{"formula": "3C-SiC", "sg": "F-43m", "case": "interstitial H, net spin 1 μB at charge 0 and 0 μB at charge -1, in a metastable form at charge 0", "xc": "HISS", "remark": "one charge is never the lowest (negative U); such values missed their lab check", "E_em^vert (e⁻ capture, initial q = 0) [eV]": 0.86, "vertical absorption energy for exciting an electron from the defect at charge -1 to the conduction band [eV]": 2.06, "vertical optical emission energy, defect to valence band, charge -1 before capture [eV]": 0.70, "vertical photoionization energy for hole emission from charge state 0 [eV]": 1.90}
{"formula": "Mn dopant at a symmetric tilt grain boundary in bcc Mo (Σ17, boundary plane (530), rotation axis [001])", "case": "sitting substitutionally on Mo positions, solute excess counted as 3.46 solute atoms per nm²", "xc": "PBEsol + Landauer transport", "remark": "the same calculation in r2SCAN missed its lab check on pure metals' clean boundaries; what a magnetic solute adds depends strongly on the functional; the functionals differ on the solute's moment; may not be converged; its magnetic state is unsure", "Δγ_GB (specific resistance change from the clean GB) [fΩ m²]": -0.058, "area-normalized resistance [fΩ m²]": 0.754, "electron reflection coefficient R (mean) [%]": 48.3, "Landauer conductance per unit area [×10¹⁵ S/m²]": 0.6403}
{"formula": "amorphous oxide of In and Zn in the atomic ratio 1:1", "case": "Zn atom (bonded to 4 O at 1.96 to 2.00 Å) (the higher in coupling of 2 such), no defects, quench #6", "xc": "r²SCAN", "remark": "such values missed their lab check; a learned potential made the glass", "zinc-67 quadrupolar coupling C_Q [MHz]": 21.5, "η_Q": 0.70}
{"formula": "amorphous HfO2 with 6.7 OH per nm²", "case": "intact adsorbed MeNH2, coverage 0.84 per nm²", "xc": "r²SCAN on r²SCAN+rVV10 geometries", "remark": "one small patch, and a learned potential made the glass", "E_vac(with adsorbate) − E_vac(without adsorbate) [eV]": -0.40}
{"formula": "reaction WO(OH)Cl₂* + H* → WOCl₂* + H₂O* on the W(110) surface", "xc": "rev-vdW-DF2", "remark": "this method puts whole depositions too far uphill", "surface reaction energy ΔE, each adsorbate in its own cell [eV]": 1.22}
{"formula": "GaAs(110) with OH and H coadsorbed one per site on all first-layer Ga and As atoms respectively", "case": "band of the torsion of OH bonded to Ga (one mode per cell) at the reacting site after the step O-H* + SiMe3(NMe2) → O-SiMe3* + HNMe2, A_cell = 1.4 nm²", "xc": "GGA-PBEsol", "remark": "not checked against measurements; the product may have lower forms", "I_IR per cell (E ⊥ surface) [km/mol]": 5.4}
{"formula": "Ge(001)-(2×1), bare except at the reaction site", "case": "reaction Ga(C2H5)2* → GaC2H5* + H* + C2H4(g) (β-hydride elimination; the group's β H atom goes to a surface Ge atom that is three or more bonds from its site) at the two atoms of one dimer (Ge-Ga(C2H5)2 and Ge-H), lateral cell area of 2.56 nm²", "xc": "r²SCAN+rVV10", "remark": "the surface rearranged as it relaxed", "H-Ge bond length of the newly formed bond in the product [Å]": 1.54}
{"formula": "bare Rh(111)", "case": "surface Rh atom (bonded to 9 Rh, and to Cl and Mo of the adsorbate; 0.2 Å above the adsorbate-free surface's top heavy atom; one of 2 alike) beside intact adsorbed MoCl5, coverage 1.01 per nm²", "xc": "r²SCAN+rVV10", "remark": "includes a rearrangement of the slab", "lower end of the Rh–Rh bond-length range [Å]": 2.66, "upper end of the Rh–Rh bond-length range [Å]": 2.78, "Rh(surface)-Cl(adsorbate) bond distance [Å]": 2.36, "Rh(surface)-Mo(adsorbate) bond distance [Å]": 2.84}
{"formula": "sphalerite (zinc sulfide)", "case": "substitutional Pb on the Zn site, net magnetization 1 μB (q = +1), 0 μB (q = 0)", "xc": "DD-r²SCAN", "remark": "such barriers missed their lab check, and real ones can be far lower", "classical hole capture barrier at charge 0 from the configuration coordinate diagram [eV]": 0.70, "nonradiative hole capture barrier in the Marcus approximation, charge state 0 before capture [eV]": 0.46}
{"formula": "2H-aluminum nitride", "case": "N interstitial, net magnetization 1 μB (q = 0), 0 μB (q = -1)", "xc": "r²SCAN", "remark": "this method missed its lab check", "acceptor ionization energy (0/−1) [eV]": 2.13, "transition level ε(0/−1) measured down from the CBM [eV]": 2.77}
{"formula": "amorphous Ga-Zn oxide (Ga:Zn = 5:1)", "case": "Ga atom (bonded to 5 O; to 4 O without the defect; 3.65 Å from the defect) at interstitial H (charge -1; as H on metal; nearest metals Ga at 1.5 Å, Zn at 2.0 Å, Ga at 3.0 Å, Ga at 3.3 Å and Ga at 3.3 Å)", "xc": "r²SCAN", "remark": "not checked against measurements; a learned potential made the glass; usually not the lowest form at this charge; includes a lasting rearrangement of the glass; without the cell's charged background, about 0.2 eV higher per unit of positive charge; with the core hole its sign may differ", "initial-state Ga 1s core-level binding energy shift relative to the Ga average in the defect-free film [eV]": -0.03, "Ga 1s BE shift (initial state only, same atom, defective minus pristine) [eV]": 0.10}
{"formula": "α-cristobalite SiO₂(101) surface with 4.9 single silanol groups per nm²", "case": "band of the umbrella of CH3 bonded to O (3 modes per cell) at the reacting site after the step O-H* + Si(nPr)(OMe)3 → O-Si(OMe)3* + C3H8, A_cell = 1.6 nm²", "xc": "GGA-PBEsol", "remark": "not checked against measurements; the product may have lower forms; rough, from few k-points", "I_IR per cell (in-plane, x + y) [km/mol]": 3.1}
{"formula": "Mo-O cleavage by aqueous acetic acid in a MoO₂(OH)-OMoO₂OH cluster representing MoO₃", "case": "1 M etchant, 3 more waters treated explicitly, bond from the metal to the incoming group forms first", "xc": "r²SCAN-D4/SMD//B3LYP-D4", "remark": "this method missed its lab check; includes the metal's uptake of water; the metal may hold too few waters; forms with a further bridge, which can be much lower, were left out", "reactant-complex free energy at 25 °C, referenced to the free reactants [kJ/mol]": -14.3, "free energy of the second transition state (formation of the Mo–O bond) relative to the isolated reactants at 25 °C [kJ/mol]": 10.1, "G(INT2) − G(separated reactants) at 25 °C (bond intact, new non-aqua ligand on the metal) [kJ/mol]": -12.2}
{"formula": "amorphous oxide of In and Ga in the atomic ratio 1:2", "case": "metal with a share of the trapped electrons at an O vacancy holding one H (charge -1; with two electrons trapped on metals)", "xc": "HSE06 ΔSCF on r²SCAN geometries", "remark": "not checked against measurements; a learned potential made the glass; without the cell's charged background, about 0.2 eV higher per unit of positive charge; some sites aren't minima in HSE06; some sites include a lasting rearrangement of the glass; most sites are probably less stable than at charge +1", "Ga 2p binding energy minus its mean value in the defect-free film (averaged over 17 Ga sites) [eV]": -0.54, "Ga 2p BE shift vs. the defect-free film's Ga mean (lowest of 17 Ga sites) [eV]": -0.89, "ΔBE(Ga 2p) relative to the Ga mean in the defect-free film (max of 17 Ga sites) [eV]": -0.07}
{"formula": "a shorted capacitor of tetragonal (P4mm) BaTiO3 (001) on SrO-ended SrRuO3(001) and under SrO-ended SrMoO3(001)", "case": "17 cation planes thick, ending in TiO2, cubic perovskite SrRuO3 and cubic perovskite SrMoO3 strained to fit the film, abrupt single-domain model, polarized away from the top interface, reached by spontaneous reversal from the opposite polarity, at the interface that the polarization points away from", "xc": "r²SCAN+rVV10", "remark": "not checked against measurements", "number of contacts per unit area between film Ti and electrode Sr atoms [per nm²]": 25.4, "min. contact length (film Ti to electrode Sr) [Å]": 3.37, "average Ti(film)–Sr(electrode) bond length [Å]": 3.37, "number of contacts per unit area between film Ba and electrode Sr atoms [per nm²]": 6.4, "min. contact length (film Ba to electrode Sr) [Å]": 3.87, "average Ba(film)–Sr(electrode) bond length [Å]": 3.87}
{"formula": "bare Pt(111)", "case": "ordered monolayer of the phosphonic acid C12H27O3P (R-PO(OH)2 → RPO3* + H2, R = dodecyl), 4.28 molecules per nm², 2 per cell", "xc": "r²SCAN+rVV10 on rev-vdW-DF2 geometries", "remark": "not checked against measurements", "grafting energy per molecule from the vapour onto the ungrafted surface (favourable when negative) [eV]": -1.01, "work function Φ of the uncoated substrate [eV]": 5.84}
{"formula": "gas-phase protonolysis TS for RuOClF₃ + HCl → RuOCl₂F₂ + HF", "case": "S = 0 pathway", "xc": "ωB97X-D3(BJ)", "absolute frequency of the imaginary mode [cm⁻¹]": 619, "Hirshfeld charge of the first reactant fragment [e]": -0.06}
{"formula": "silylation channel of the gas-phase SiH₂I₂ + SiH₂Cl₂ reaction leading to SiH₂ISiHCl₂ + HI", "xc": "ωB97M-V//ωB97X-D3(BJ)", "remark": "not checked against measurements", "298 K activation enthalpy for the singlet channel measured from the separated-reactant asymptote [kJ/mol]": 220.3}
{"formula": "Mg_5 cluster supported on a MoSe₂ monolayer", "case": "most stable configuration found, no reaction with the surface", "xc": "rev-vdW-DF2", "remark": "the same calculation in r2SCAN+rVV10 missed its lab check; a larger cell may hold a lower, longer shape", "dissociation energy for loss of one atom as an isolated adatom [eV]": 0.50}
{"formula": "otherwise H-covered Si(001)-2×1 with rebonded SB steps", "case": "reaction GeCl4(g) → GeCl3* + Cl* (dissociative adsorption) at the two atoms of the upper terrace's last dimer (bare Si and bare Si), 4.73 nm² cell", "xc": "RPBE//r²SCAN+rVV10", "remark": "r2SCAN+rVV10 missed its lab check on barriers", "E_a from the adsorbed state [eV]": 0.17, "TS energy vs. separated reactants [eV]": 0.43, "E_a,rev [eV]": 2.70, "E_a,overall (largest energy increase from any state to a later one) [eV]": 0.43}
{"formula": "amorphous oxide of In and Zn in the atomic ratio 5:1", "case": "O atom (bonded to 3 In; 2.99 Å from the defect) at interstitial H (charge -1; as H on metal; nearest metals In at 1.8 Å, In at 2.3 Å, In at 2.4 Å, In at 3.6 Å and In at 3.7 Å)", "xc": "HSE06 on r²SCAN geometries", "remark": "such values missed their lab check; a learned potential made the glass; usually not the lowest form at this charge; includes a lasting rearrangement of the glass", "¹⁷O C_Q [MHz]": 4.59}
{"formula": "amorphous oxide of In and Ga in the atomic ratio 2:1", "case": "In atom (bonded to 6 O; 3.02 Å from the defect) at an O vacancy (charge 0; the missing O was bonded to 1 In and 2 Ga; nearest metals Ga at 1.5 Å, In at 2.1 Å, Ga at 2.1 Å, In at 3.0 Å and In at 3.5 Å)", "xc": "HSE06 on r²SCAN geometries", "remark": "such values missed their lab check, which had only other elements; a learned potential made the glass", "¹¹⁵In NMR quadrupolar coupling parameter C_Q [MHz]": -230}
{"formula": "aqueous [TiF₃(OH)(H₂O)₂] + e⁻ = [TiF₃(OH)(H₂O)₂]⁻", "xc": "ωB97M-V/SMD//B3LYP-D4 with no outer waters and a literature proton hydration energy", "remark": "this method missed its lab check; the method's mean absolute error on like measurements is 0.49 V", "standard electrode potential vs SHE [V]": -0.55}
{"formula": "non-crystalline In–Ga–Zn oxide with [In]:[Ga]:[Zn] = 10:1:1", "case": "O atom (bonded to 4 In; 3.35 Å from the defect) at an O vacancy holding one H (charge +1; as H on metal; the missing O was bonded to 3 In and 1 Ga; nearest metals Ga at 1.9 Å, In at 2.3 Å, In at 2.5 Å, In at 2.8 Å and In at 3.5 Å)", "xc": "r²SCAN", "remark": "not checked against measurements; a learned potential made the glass; without the cell's charged background, about 0.2 eV higher per unit of positive charge; with the core hole its sign may differ", "initial-state O 1s core-level binding energy shift relative to the O average in the defect-free film [eV]": 0.37, "O 1s BE shift (initial state only, same atom, defective minus pristine) [eV]": 0.05}
{"formula": "pristine α-Al₂O₃(11̄02)", "case": "ordered monolayer of the carboxylic acid C7H6O2 (R-COOH → RCOO* + H*, R = phenyl, H* on a surface anion), molecular coverage 4.11 nm⁻², 2 per periodic cell", "xc": "rev-vdW-DF2", "remark": "this kind of calculation missed its lab check; such tilts were far too large", "average tilt of the tails away from the perpendicular to the surface [°]": 28}
{"formula": "amorphous Ga2O3", "case": "Ga atom (bonded to 4 O; to 5 O without the defect; 3.47 Å from the defect) at an O vacancy (charge 0; the missing O was bonded to 3 Ga; nearest metals Ga at 1.6 Å, Ga at 1.7 Å, Ga at 1.8 Å, Ga at 3.2 Å and Ga at 3.4 Å)", "xc": "LAK on r²SCAN geometries", "remark": "such values missed their lab check; a learned potential made the glass", "⁷¹Ga quadrupole coupling constant (C_Q) [MHz]": 27.0}
{"formula": "a parallel bilayer of GaS in AbbA BccB stacking", "case": "at +4% biaxial strain, sites lettered from the bottom, anions in capitals", "xc": "HSE06 on r²SCAN+rVV10 geometries", "remark": "not checked against measurements", "calculated energy band gap [eV]": 2.24}
{"formula": "non-crystalline In–Ga–Zn oxide with [In]:[Ga]:[Zn] = 5:1:3", "case": "O atom (bonded to 2 In and 2 Zn; 3.48 Å from the defect) at interstitial H (charge -1; as a hydroxyl; nearest metals Ga at 2.3 Å, Zn at 2.4 Å, In at 2.7 Å, Zn at 2.8 Å and In at 2.9 Å)", "xc": "r²SCAN", "remark": "not checked against measurements; a learned potential made the glass; it may ionize in a larger cell; metals trap two of the electrons, and in HSE06 such forms are almost never as stable as charge +1; includes a lasting rearrangement of the glass; without the cell's charged background, about 0.2 eV higher per unit of positive charge; with the core hole its sign may differ", "initial-state O 1s core-level binding energy shift relative to the O average in the defect-free film [eV]": -0.31, "O 1s BE shift (initial state only, same atom, defective minus pristine) [eV]": 0.00}
{"formula": "clean Nb(110)", "case": "etch step CH3F(g) → CH3 (on 3 Nb) + F (on 3 Nb) (CH3F breaking its C-F bond), A = 1.23 nm² per surface cell", "xc": "rev-vdW-DF2//r²SCAN+rVV10", "remark": "not checked against measurements", "pre-reaction adsorption energy, negative for a bound state [eV]": -0.31, "reaction energy relative to the separated reactants [eV]": -3.34}
{"formula": "Pt₂Si (diplatinum silicide)", "sg": "I4/mmm, no. 139", "case": "freestanding 1.32-nm-thick (101)-oriented thin film, atomic layers: 12, termination: Pt on Si (both faces), unrelaxed first interlayer spacing: 0.82 Å, temperature: 300 K, current direction: [010]", "xc": "r²SCAN", "remark": "not checked against measurements", "width-normalised Sharvin conductance G_Sh/W [G₀/nm]": 6.96, "area-normalized ballistic conductance [×10¹⁵ S/m²]": 0.410, "specific ballistic conductance (G/A) divided by its bulk value": 0.824, "(σ/τ)/(σ/τ)_bulk at equal constant τ": 0.618}
{"formula": "non-crystalline In–Ga–Zn oxide with [In]:[Ga]:[Zn] = 4:1:1", "case": "O atom (bonded to 2 In, 1 Ga and 1 Zn; 2.81 Å from the defect) at interstitial H (charge -1; as H on metal; nearest metals Zn at 1.6 Å, In at 2.4 Å, Ga at 2.9 Å, In at 3.0 Å and In at 3.0 Å)", "xc": "r²SCAN", "remark": "not checked against measurements; a learned potential made the glass; usually not the lowest form at this charge; without the cell's charged background, about 0.2 eV higher per unit of positive charge; with the core hole its sign may differ", "initial-state O 1s core-level binding energy shift relative to the O average in the defect-free film [eV]": -0.21, "O 1s BE shift (initial state only, same atom, defective minus pristine) [eV]": -0.38}
{"formula": "Ga3AlP4", "sg": "P-43m", "case": "interstitial W, an ordered alloy", "xc": "DD-RSH-CAM", "remark": "a lower state may be missing; spin-orbit coupling matters here, and is left out; less sure for a partly filled d or f shell; this method missed its lab check", "transition level ε(+2/+1) measured from the VBM [eV]": 0.67, "transition level ε(+2/+1) measured down from the CBM [eV]": 1.70, "transition level ε(+1/0) measured from the VBM [eV]": 1.23, "donor ionization energy (+1/0) [eV]": 1.14}